{"compound": "(0001) face of beta-Si₃N₄ carrying 6.0 NH₂ sites and 6.0 NH sites per nm²", "system": "band of the wag of CH2 bonded to C and Si (mixed with the rock of CH3 bonded to C; one mode per cell) at the reacting site after the step N-H* + Si(nPr)Cl3 → N-Si(nPr)Cl2* + HCl, 1.5 nm² cell", "method": "PBEsol", "remark": "not checked against measurements; the product may have lower forms", "infrared intensity (per cell, field normal to the surface) [km/mol]": 0.9}
{"compound": "RuH(PF₃)₂⁺ + H + 2e⁻ channel in electron ionization of gaseous RuH₂(PF₃)₂", "method": "ωB97M-V//ωB97X-D3(BJ)", "remark": "not checked against measurements", "thermochemical threshold energy at 0 K [eV]": 10.11}
{"compound": "surface reaction SiH₃Cl_ad → SiH₂Cl_ad + H_ad on Si-terminated MoSi₂(112) (tetragonal phase) in the presence of 14.5 coadsorbed F per nm²", "system": "1.24 nm² cell", "method": "harmonic transition-state theory on rev-vdW-DF2", "remark": "this method missed its lab check on clean surfaces' barriers; the layer has a lower arrangement that the search missed; the surface itself rearranges; the layer rearranges into a higher form than its reference, and a lower one may exist; may include a further rebuilding of the surface", "log10 of the reaction probability per collision from the gas (300 °C, if the layer doesn't block it)": -12.5}
{"compound": "2H-WSe₂", "system": "P–N defect pair (PSe–NSe), 2H polytype, at the measured lattice, charge 0", "method": "r2SCAN", "remark": "such values missed their lab check, which had only other elements", "initial-state W 4f binding-energy shift from the perfect crystal (one atom 3.5 Å from the defect's centre) [eV]": 0.10, "initial-state Se 3d binding-energy shift from the perfect crystal (one atom 3.5 Å from the defect's centre) [eV]": -0.16, "initial-state W 4f binding-energy shift from the perfect crystal (one atom 3.6 Å from the defect's centre) [eV]": -0.17, "initial-state Se 3d binding-energy shift from the perfect crystal (one atom 4.0 Å from the defect's centre) [eV]": -0.11, "initial-state Se 3d binding-energy shift from the perfect crystal (mean over 2 atoms 4.3 Å from the defect's centre) [eV]": -0.06, "initial-state Se 3d binding-energy shift from the perfect crystal (one atom 4.4 Å from the defect's centre, the lower in value of 2 sorts there) [eV]": -0.08}
{"compound": "SiO₂ on the Si₃N₄ substrate in model 2", "system": "N dangling bond (backed by two Si) (charge 0; spin moment 1 μB; 5.1 Å into the amorphous Si3N4 from the interface; nearest its centre are N at 0.0 Å, Si at 1.7 Å and Si at 1.7 Å) in a stack", "method": "PBEsol on HSE06 geometries", "remark": "atoms' shifts narrowly missed their lab check; one small model of the interface", "initial-state N 1s binding-energy shift caused by the defect (mean over 2 atoms 2.8 Å from the defect's centre, the lower in value of 2 sorts there) [eV]": -0.09, "initial-state N 1s binding-energy shift caused by the defect (one atom 2.8 Å from the defect's centre, the higher in value of 2 sorts there) [eV]": 0.01, "initial-state N 1s binding-energy shift caused by the defect (one atom 2.9 Å from the defect's centre) [eV]": 0.14, "initial-state Si 2p binding-energy shift caused by the defect (one atom 3.2 Å from the defect's centre) [eV]": -0.08, "initial-state Si 2p binding-energy shift caused by the defect (one atom 3.3 Å from the defect's centre) [eV]": 0.18, "initial-state Si 2p binding-energy shift caused by the defect (one atom 3.7 Å from the defect's centre, the lower in value of 2 sorts there) [eV]": -0.06}
{"compound": "gaseous Ph", "system": "name: phenyl radical", "method": "binary-encounter-Bethe (BEB) theory on Hartree-Fock orbitals with an ωB97M-V threshold", "peak total electron-impact ionization cross section [Å²]": 12.2}
{"compound": "gaseous BH3(CO)", "system": "name: carbonyltrihydridoboron", "method": "binary-encounter-Bethe (BEB) theory on Hartree-Fock orbitals with an ωB97M-V threshold", "remark": "not checked against measurements", "total electron-impact ionization cross section at 15 eV [Å²]": 0.548, "total electron-impact ionization cross section at 20 eV [Å²]": 1.69, "total electron-impact ionization cross section at 30 eV [Å²]": 3.58, "total electron-impact ionization cross section at 50 eV [Å²]": 5.19, "total electron-impact ionization cross section at 70 eV [Å²]": 5.59, "total electron-impact ionization cross section at 100 eV [Å²]": 5.51}
{"compound": "regular hafnium-oxygen bond near the interface of amorphous HfO₂ on amorphous InGa₃Zn₂O₈", "system": "1.6 Å into the amorphous HfO2 from interface 2, total charge 0, reaction: Hf-O + H2 → Hf-H + H-O", "method": "r2SCAN", "remark": "one path at one site in one model; only H's modes are counted, with one too many at the saddle; not checked against measurements", "zero-point correction to the forward barrier (with hydrogen) [eV]": -0.035, "zero-point correction to the forward barrier (with deuterium) [eV]": -0.025, "zero-point correction to the reverse barrier (with hydrogen) [eV]": -0.109, "zero-point correction to the reverse barrier (with deuterium) [eV]": -0.077, "zero-point correction to the reaction energy (with hydrogen) [eV]": 0.074, "zero-point correction to the reaction energy (with deuterium) [eV]": 0.053}